Computed values

- polar AbA BcB configuration of parallel bilayer WSe₂, biaxial strain of -4%, stacking sequence read from the bottom up, capital letters denote anions: r2SCAN+rVV10 (remark: not checked against measurements) electron transfer from the lower layer to the upper 0.95 ×10¹² cm⁻²
- parallel-stacked bilayer H-MoTe₂ (AbA BcB), biaxial strain of -2%, stacking sequence read from the bottom up, capital letters denote anions: r2SCAN+rVV10 (remark: not checked against measurements) electron transfer from the lower layer to the upper 1.19 ×10¹² cm⁻²